crystal  space group  method  calculated energy band gap [eV]
BiB2O4Br  P-1, No. 2  HSE06  4.05